thulium-doped Hf0.5Zr0.5O2 in the polar Pca2_1 phase, Tm on 12.5% of cation sites with compensating V_O on 3.12% of O sites, fully relaxed (zero stress), one Hf14Zr14Tm4O62 SQS realization, single ferroelectric domain, Voigt axes 1 ∥ long lattice vector and 3 ∥ P counted from fluorite / HSE06 hybrid DFT (remark: not checked against measurements) / piezoelectric constant e31 -0.13 C/m² / piezoelectric constant e32 -0.97 C/m² / piezoelectric constant e15 0.17 C/m² / piezoelectric constant e24 0.66 C/m²
Y- and V-codoped o-ZrO2 (Pca2₁), Y at 6.25% and V at 6.25% of the cation sublattice, fully relaxed (zero stress), one Zr28Y2V2O64 SQS realization, single ferroelectric domain, Voigt axes 1 ∥ long lattice vector and 3 ∥ P counted from fluorite / r²SCAN+rVV10 (remark: not checked against measurements) / piezoelectric constant e31 -2.49 C/m² / piezoelectric constant e32 -4.36 C/m² / piezoelectric constant e15 -0.60 C/m² / piezoelectric constant e24 1.12 C/m²
polar orthorhombic (Pca21) Hf0.75Zr0.25O2 with Sc on 12.5% of the cation sites and compensating vacancies on 3.12% of the O sites, stress-free, one quasi-random Hf21Zr7Sc4O62 cell, single domain, axis 1 the long one and 3 along the polarization as counted from fluorite / DFT-LDA (remark: not checked against measurements; the polar phase is strongly distorted) / piezoelectric constant e31 0.56 C/m² / piezoelectric constant e32 -0.91 C/m² / piezoelectric constant e15 0.40 C/m² / piezoelectric constant e24 0.99 C/m²